gaseous SnF4(OH2), name: aquatetrafluorotin | ωB97M-V//ωB97X-D3(BJ) (remark: not checked against measurements; DFT may falsely share the charge between the ion's pieces) | adiabatic ionisation potential (AIP) for forming the cation as weakly bound fragments: 11.99 eV
gaseous NiH(acac), name: (acetylacetonato)hydridonickel | B2GP-PLYP-D3(BJ)//ωB97X-D3(BJ) (remark: not checked against measurements; spin-contaminated) | adiabatic ionization energy: 8.55 eV
gaseous (CH3)2NCHC(CH3)2OH | ωB97M-V//ωB97X-D3(BJ) (remark: not checked against measurements) | adiabatic ionization energy: 5.15 eV
gaseous Mn(OH)2, name: dihydroxomanganese | B2GP-PLYP-D3(BJ)//ωB97X-D3(BJ) (remark: not checked against measurements) | adiabatic ionization energy: 9.44 eV
gaseous SiF4, name: silicon tetrafluoride | r2SCAN-D4//ωB97X-D3(BJ) | adiabatic ionization energy: 14.72 eV
gaseous ZrCl4(C2H4), name: tetrachloro(ethylene)zirconium | B2GP-PLYP-D3(BJ)//ωB97X-D3(BJ) (remark: not checked against measurements; DFT may falsely share the charge between the ion's pieces) | adiabatic ionisation potential (AIP) for forming the cation as weakly bound fragments: 9.78 eV
gaseous MgBr2, name: magnesium dibromide | PBE0-D3(BJ)//ωB97X-D3(BJ) (remark: not checked against measurements) | adiabatic ionization energy: 10.23 eV | EA_v: 0.64 eV | adiabatic electron affinity (EA_a): 1.26 eV | anion vertical detachment energy: 1.99 eV
gaseous ReO2H, name: hydridodioxorhenium | r2SCAN-D4//ωB97X-D3(BJ) (remark: not checked against measurements; a ground state's spin is unsure) | adiabatic ionization energy: 9.26 eV | EA_v: 2.31 eV | adiabatic electron affinity (EA_a): 2.39 eV